First-principles data

compound	symmetry	case	functional	remark	result
β-phase Si3N4 (0001) surface functionalized with NH2 at 6.0 groups/nm² and NH at 6.0 groups/nm²	-	etch step (*N)2(*NH)TiF + HF(g) + H2O(g) → (*N)2TiF2···*NH2 + H2O(g) (HF adding across the Ti-N back bond (to *NH), with H2O as the proton's relay; Ti in place of the reacting Si atom), A_cell = 1.50 nm²	transition-state theory on rev-vdW-DF2//r²SCAN+rVV10	r2SCAN+rVV10 missed its lab check on barriers; a lower path may exist	decadic logarithm of the barrier-crossing rate constant in s⁻¹ from the adsorbed state at 25 °C -3.1; decadic logarithm of the barrier-crossing rate constant in s⁻¹ from the adsorbed state at 250 °C 3.8; decadic logarithm of the barrier-crossing rate constant in s⁻¹ from the adsorbed state at 600 °C 7.5
tantalum nitride TaN	P-62m, no. 189	V_N–I complex	r²SCAN+rVV10 on rescaled r²SCAN geometries	not checked against measurements; the small cell strains the interstitial, raising its energy; the small cell strains the trapped impurity, raising its energy	base-10 logarithm of the number of vacancies per host atom needed to bind half of the iodine atoms at 100 °C -48.2; base-10 logarithm of the number of vacancies per host atom needed to bind half of the iodine atoms at 400 °C -26.6; base-10 logarithm of the number of vacancies per host atom needed to bind half of the iodine atoms at 800 °C -16.5
gas-phase reaction CH2CCHNH2 → CHCCHNH + H2	-	-	r²SCAN-D4//PBE0-D3(BJ)	the same calculation in ωB97M-V missed its lab check on main-group barriers	activation enthalpy at 298 K (one step) 277.1 kJ/mol
the reaction SiBrN(CH3)2* → SiN(CH3)2* + Br* on Si-terminated ZrSi2(021) (axes c < a < b)	-	-	RPBE//rev-vdW-DF2	the barrier may be too low, as DFT didn't follow the whole path	forward activation barrier from the adsorbed reactant 0.14 eV